1. Cu2YNaP2 (P-3m1): r2SCAN energy of formation -0.85 eV/atom
2. calcium nitride fluoride (Ca2NF) (R3m): r2SCAN nearest neighbours (Ca–N) 2.36 Å, nearest neighbours (Ca–F) 2.56 Å